DFT results

InAl4As2Sb3 in Cm (-2% uniaxial strain along [010]) was studied in DFT-r2SCAN, where its energy relative to the unstrained cell equals 3.168 meV/atom and its uniaxial stress, positive in tension equals -1.859 GPa. Pb4GeSe3Te2 in #160 was studied in PET-OMat-S (machine-learned potential) (remark: without LO-TO splitting), where its highest zone-center phonon frequency equals 149 cm⁻¹.